{"formula": "Ca₂RhZn", "sg": "Amm2", "xc": "r²SCAN", "CIE 1976 lightness": 80, "a* coordinate in CIELAB color space": -2, "b* value": 5, "CIELAB chroma": 6}
{"formula": "YPtAuZn", "sg": "R3m", "xc": "r²SCAN", "CIE 1976 lightness": 80, "a* coordinate in CIELAB color space": 6, "b* value": 10, "CIELAB chroma": 12}
{"formula": "LaPd₂", "sg": "P6/mmm", "xc": "r²SCAN", "CIE 1976 lightness": 78, "a* coordinate in CIELAB color space": -5, "b* value": 1, "CIELAB chroma": 5}
{"formula": "Y₂AlSn", "sg": "Amm2", "xc": "r²SCAN", "CIE 1976 lightness": 72, "a* coordinate in CIELAB color space": -3, "b* value": 6, "CIELAB chroma": 7}
{"formula": "BaGaBi", "sg": "P6₃mc", "xc": "r2SCAN+rVV10", "CIE 1976 lightness": 74, "a* coordinate in CIELAB color space": 2, "b* value": -2, "CIELAB chroma": 2}
{"formula": "SrPt3Sn2", "sg": "P6/mmm", "xc": "r²SCAN", "CIE 1976 lightness": 77, "a* coordinate in CIELAB color space": 6, "b* value": 8, "CIELAB chroma": 10}
{"formula": "FeNi4Pt", "sg": "Cmmm", "xc": "r²SCAN", "CIE 1976 lightness": 86, "a* coordinate in CIELAB color space": -1, "b* value": 2, "CIELAB chroma": 2}
{"formula": "PtTe2", "sg": "P63mc", "xc": "r2SCAN+rVV10", "CIE 1976 lightness": 77, "a* coordinate in CIELAB color space": 2, "b* value": -5, "CIELAB chroma": 5}
{"formula": "ScCoCuSi₂", "sg": "I4̄m2", "xc": "r²SCAN", "CIE 1976 lightness": 73, "a* coordinate in CIELAB color space": 6, "b* value": 2, "CIELAB chroma": 7}
{"formula": "V₃AsN", "sg": "Cmcm", "xc": "r²SCAN", "CIE 1976 lightness": 79, "a* coordinate in CIELAB color space": -1, "b* value": 3, "CIELAB chroma": 3}
{"formula": "ZrTcSb", "sg": "I4/mmm", "xc": "r²SCAN", "CIE 1976 lightness": 73, "a* coordinate in CIELAB color space": 3, "b* value": -2, "CIELAB chroma": 3}
{"formula": "Y₅Ru₄Sn", "sg": "P4/mmm", "xc": "r²SCAN", "CIE 1976 lightness": 74, "a* coordinate in CIELAB color space": 5, "b* value": 4, "CIELAB chroma": 7}
{"formula": "Sc₆Zn₅Ga", "sg": "Cmmm", "xc": "r²SCAN", "CIE 1976 lightness": 76, "a* coordinate in CIELAB color space": 2, "b* value": 3, "CIELAB chroma": 4}
{"formula": "Co3GaGe2", "sg": "P6/mmm", "xc": "r²SCAN", "CIE 1976 lightness": 75, "a* coordinate in CIELAB color space": 1, "b* value": 6, "CIELAB chroma": 6}
{"formula": "Mg₃Pd₂Ga", "sg": "P4/mmm", "xc": "r²SCAN", "CIE 1976 lightness": 90, "a* coordinate in CIELAB color space": -5, "b* value": 7, "CIELAB chroma": 8}
{"formula": "Cu₆InO₈", "sg": "Fm3̄m", "xc": "r²SCAN", "CIE 1976 lightness": 53, "a* coordinate in CIELAB color space": -5, "b* value": -9, "CIELAB chroma": 10}
{"formula": "CaLa₂Sc", "sg": "P4/mmm", "xc": "r²SCAN", "CIE 1976 lightness": 82, "a* coordinate in CIELAB color space": 3, "b* value": 2, "CIELAB chroma": 4}
{"formula": "BaAg₂Ga₂", "sg": "P4/nmm", "xc": "r²SCAN", "CIE 1976 lightness": 86, "a* coordinate in CIELAB color space": -4, "b* value": 5, "CIELAB chroma": 6}
{"formula": "Y₃BiTe₂", "sg": "Immm", "xc": "r2SCAN+rVV10", "CIE 1976 lightness": 58, "a* coordinate in CIELAB color space": -3, "b* value": -6, "CIELAB chroma": 7}
{"formula": "Sr₂Pt₃Zn", "sg": "P6₃/mmc", "xc": "r²SCAN", "CIE 1976 lightness": 74, "a* coordinate in CIELAB color space": 0.00, "b* value": -1, "CIELAB chroma": 1}
{"formula": "Au₂InSb", "sg": "Pm", "xc": "r²SCAN", "CIE 1976 lightness": 90, "a* coordinate in CIELAB color space": 1, "b* value": 0.00, "CIELAB chroma": 2}
{"formula": "Ni₃Zn₂Ge", "sg": "P3̄m1", "xc": "r²SCAN", "CIE 1976 lightness": 72, "a* coordinate in CIELAB color space": 2, "b* value": 5, "CIELAB chroma": 5}
{"formula": "ZrTaTe₄", "sg": "P3̄m1", "xc": "r2SCAN+rVV10", "CIE 1976 lightness": 63, "a* coordinate in CIELAB color space": 11, "b* value": 8, "CIELAB chroma": 14}
{"formula": "BaNi₂Ga₃", "sg": "Cmcm", "xc": "r²SCAN", "CIE 1976 lightness": 75, "a* coordinate in CIELAB color space": 2, "b* value": 0.00, "CIELAB chroma": 2}
{"formula": "RhIrCuSi", "sg": "F4̄3m", "xc": "r²SCAN", "CIE 1976 lightness": 78, "a* coordinate in CIELAB color space": 1, "b* value": 6, "CIELAB chroma": 6}
{"formula": "ScZr₂Ag", "sg": "Cm", "xc": "r²SCAN", "CIE 1976 lightness": 81, "a* coordinate in CIELAB color space": 1, "b* value": 2, "CIELAB chroma": 2}
{"formula": "YFe₄B₂", "sg": "Cmmm", "xc": "r²SCAN", "CIE 1976 lightness": 78, "a* coordinate in CIELAB color space": 3, "b* value": 3, "CIELAB chroma": 4}
{"formula": "MgGa₆Al", "sg": "P4/mmm", "xc": "r²SCAN", "CIE 1976 lightness": 90, "a* coordinate in CIELAB color space": 0.00, "b* value": -1, "CIELAB chroma": 1}
{"formula": "ZrCoCu", "sg": "Cmcm", "xc": "r²SCAN", "CIE 1976 lightness": 82, "a* coordinate in CIELAB color space": -1, "b* value": 0.00, "CIELAB chroma": 1}
{"formula": "Ba₄Pd₃In", "sg": "Pmm2", "xc": "r²SCAN", "CIE 1976 lightness": 71, "a* coordinate in CIELAB color space": 2, "b* value": 1, "CIELAB chroma": 3}
{"formula": "SrRh₆Si₄", "sg": "P6̄m2", "xc": "r²SCAN", "CIE 1976 lightness": 79, "a* coordinate in CIELAB color space": -2, "b* value": 5, "CIELAB chroma": 6}
{"formula": "Y₂ScCu₄Si₄", "sg": "Immm", "xc": "r²SCAN", "CIE 1976 lightness": 75, "a* coordinate in CIELAB color space": 2, "b* value": 0.00, "CIELAB chroma": 2}